DFT results

Task: estimate the optB88-vdW//r2SCAN+rVV10 result for the reaction aniline → NHPh* + H* (by N-H scission) on amorphous Al2O3 film surface with an areal OH density of 7.2/nm² (1.11 nm² cell) (remark: not checked against measurements; one patch of a glass that a learned potential made; other bonds change too; the slab has a lower form).
Answer: reaction energy from the separated reactants to the adsorbed products -0.78 eV

Q: What does ωB97M-V//ωB97X-D3(BJ) give for gaseous SnH3(iPr) (name: trihydrido(isopropyl)tin) (remark: the ion is at best metastable)?
A: The contribution of hydrogen 1s atomic orbitals to the molecular orbital holding the excess electron in the relaxed anion is 42 %, the contribution of tin 5p atomic orbitals to the molecular orbital holding the excess electron in the relaxed anion is 36 %, the contribution of tin 5s atomic orbitals to the molecular orbital holding the excess electron in the relaxed anion is 15 %, the proportion of the additional electron's orbital in the relaxed negative ion not described by the free atoms' occupied shells is 8 % and the r_rms of the extra electron's orbital in the relaxed anion is 2.3 angstrom.